Simulation summary

With LAK, we obtain for AuSn2 (space group Pbca) (r2SCAN structure, axes a < b < c) a ρλ along the a axis at constant λ of 25.8 ×10⁻¹⁶ Ω m², a ρ₀λ product along b (constant mean free path approximation) of 27.6 ×10⁻¹⁶ Ω m², a ρλ along the c axis at constant λ of 37.9 ×10⁻¹⁶ Ω m² and a constant-mean-free-path ρλ (harmonic mean over the three principal axes) of 29.6 ×10⁻¹⁶ Ω m². With optB88-vdW//rev-vdW-DF2, we obtain for an adlayer of TaCp on N-terminated ε-TaN(10-11) (surface cell area 1.96 nm²) (remark: not checked against measurements) an average formation energy per adsorbate at a coverage of 0.5 nm⁻², relative to bulk Ta and gas-phase CH4 and H2 of 3.87 eV, an average formation energy per adsorbate at a coverage of 1.0 nm⁻², relative to bulk Ta and gas-phase CH4 and H2 of 3.83 eV, an average formation energy per adsorbate at a coverage of 1.5 nm⁻², relative to bulk Ta and gas-phase CH4 and H2 of 3.85 eV, an average formation energy per adsorbate at a coverage of 2.0 nm⁻², relative to bulk Ta and gas-phase CH4 and H2 of 3.82 eV, an average formation energy per adsorbate at a coverage of 2.6 nm⁻², relative to bulk Ta and gas-phase CH4 and H2 of 3.86 eV and an average formation energy per adsorbate at a coverage of 3.1 nm⁻², relative to bulk Ta and gas-phase CH4 and H2 of 3.86 eV. Calculations on the C–Os pair (neutral atoms, isolated) (most stable electronic state found within the spin-unrestricted approach) with scalar-relativistic r2SCAN yield an expectation value of the S² operator with the atoms 1.1 Å apart of 2.01, an expectation value of the S² operator with the atoms 1.2 Å apart of 2.01, an expectation value of the S² operator with the atoms 1.3 Å apart of 2.01, an expectation value of the S² operator with the atoms 1.4 Å apart of 2.01 and an expectation value of the S² operator with the atoms 1.5 Å apart of 2.02. Calculations on a C atom (bonded to H and 2 C) of intact adsorbed hexafluoroacetylacetone (enol) on pristine TiN (100) facet (surface coverage 0.86 nm⁻²) with RPBE ΔSCF on r2SCAN+rVV10 geometries (remark: its lab check passed, but had no case like this; at best metastable, as a reacted form is lower) yield an E_B(C 1s) (E_F = 0, calibrated to one experimental line) of 284.75 eV.